First-principles data

[PBEsol on r2SCAN+rVV10 geometries] rutile-type TiO2, (110) film at -0.5% biaxial strain, space group Imma, the ideal rutile cell's axes a ≤ b (remark: not checked against measurements; its symmetry isn't settled): average titanium Born charge along a = 6.28 e, site-averaged b-axis Born effective charge of titanium = 6.28 e, Born effective charge along c averaged over all Ti ions = 7.63 e, average oxygen Born charge along a = -3.14 e, site-averaged b-axis Born effective charge of oxygen = -3.14 e, Born effective charge along c averaged over all O ions = -3.81 e
[PBEsol on r2SCAN+rVV10 geometries] rutile TiO2 with 1 Sn for Ti in 8 formula units, (001) film at -2% biaxial strain, space group Immm, the ideal rutile cell's axes a ≤ b (remark: not checked against measurements; functionals give different space groups): average titanium Born charge along a = 6.34 e, site-averaged b-axis Born effective charge of titanium = 6.34 e, Born effective charge along c averaged over all Ti ions = 7.36 e, average tin Born charge along a = 4.78 e, site-averaged b-axis Born effective charge of tin = 4.78 e, Born effective charge along c averaged over all Sn ions = 5.24 e